FOP (P2₁, No. 4), neutral missing oxygen atom, calculated in a cell of 36 atoms / HSE06+D3 / average nearest-neighbor outward relaxation at the defect site: -0.303 angstrom / largest displacement magnitude among host-lattice atoms: 0.827 angstrom
TiMoB4 (P6/mmm), C substituting for B, 1 in 16 / PBEsol / N(E) within ~0.4 eV of E_F: 0.363 states/eV per atom
CoHfInIr (Imm2, No. 44) / PBEsol / bulk modulus K: 193 GPa
LaMnP₂Ru(100) surface (I4̄m2, No. 119), 4.0-Å-thick slab / HSE06 (remark: doubtful: it includes the strain energy of another functional's geometry) / E_surf: 1.25 J/m²
Cs₂F₅MoO, film with its surfaces parallel to the (100) planes, parent-cubic {110} orientation, thickness of about 10 Å, with replacement of the outermost fluorine by bromine / SOGGA / ionisation energy: 4.91 eV
BiCl₂SbSe₂ (Pm, No. 6) / rVV10 / V/N: 29.7 Å3/atom
ordered Cd₀.₆Zn₀.₄S₀.₄Te₀.₆ (Cm, No. 8), neutral hydrogen interstitial defect, 30-atom simulation cell, with respect to the elemental phases / LDA (remark: doubtful: it includes the strain energy of another functional's geometry) / formation energy E_f: 0.59 eV
GaRhSr(101) surface (P4/nmm, No. 129), 15.0-Å-thick slab / LDA / N(E) within ~0.2 eV of E_F: 0.601 states/eV per atom
Sb₆Y₅Zr (C2/m, No. 12) / r2SCAN / length of lattice vector a: 7.519 angstrom / b lattice parameter: 13.01 angstrom / lattice constant c: 7.512 angstrom / density: 6.071 g/cc / average nearest-neighbor distance: 3.023 angstrom / conventional unit cell angle β: 109.6 degrees
infinite-layer CaCuO₂, tantalum replacing copper, 1 out of 8 / MACE-MPA-0 (machine-learned potential) / ΔE_sub: -3.71 eV
Hf₂Si (I4/mcm, No. 140), silver replacing hafnium, 1 out of 16 / HSE06 / N(E) within ~0.4 eV of E_F: 0.430 states/eV per atom
Ba₂S₆SnTi (P4mm, No. 99) / r2SCAN / V/N: 25.8 Å3/atom
RuTa₆V (I4/mmm, No. 139), silver replacing ruthenium, 1 out of 4 / HISS / N(E) within ~0.4 eV of E_F: 0.713 states/eV per atom
AuPSr (Pmmm, No. 47), tellurium replacing phosphorus, Te doping level: 25% / LDA / N(E) within ~0.4 eV of E_F: 0.328 states/eV per atom
Ag4Cu (P4/nmm) / PBEsol / V/N: 15.6 Å3/atom
HfNi₂Si₂ (P4/nmm, No. 129), titanium replacing hafnium, 1 out of 8 / MS-PBEl / N(E) within ~0.4 eV of E_F: 0.453 states/eV per atom
Ge₂Ta (P3₂12, No. 153), tungsten replacing tantalum, 1 out of 9 / LDA / N(E) within ~0.4 eV of E_F: 0.324 states/eV per atom
ordered Sn₀.₄Ge₀.₂Si₀.₄ (C2/m, No. 12), antimony replacing germanium, 1 out of 6 / HISS (remark: doubtful) / N(E) within ~0.4 eV of E_F: 0.247 states/eV per atom
FeTa (Pm3̄m, No. 221) / EAM (force field) / V/N: 13.8 Å3/atom
Al₂BaMgZn₂ (P3̄m1, No. 164), neutral zinc interstitial, calculated in a cell of 24 atoms / PBEsol / N(E) within ~0.4 eV of E_F: 0.449 states/eV per atom
Ga₂PtY₂(010) surface (C2/m, No. 12), 8.5-Å-thick slab / r²SCAN+D3(BJ) (remark: doubtful: the cells may differ in a second way, such as a distortion that only some of them made, so their differences needn't come from the stated change) / N(E) within ~0.2 eV of E_F: 0.564 states/eV per atom
Co₆Ti₇ (R3̄m, No. 166) / HISS / N(E) within ~0.4 eV of E_F: 0.667 states/eV per atom
ordered Mg₀.₅Hg₀.₅I, film with its surfaces parallel to the (112̄0) planes, film thickness ~8 Å, plane indexed on the ordered lattice, Br replacing the outermost I atoms / HSE06+D3(BJ) / computed minimum direct energy gap: 2.584 eV
AlCuRhTi (F4̄3m, No. 216), zinc replacing aluminum, 1 out of 8 / r2SCAN / ΔE_sub: 0.94 eV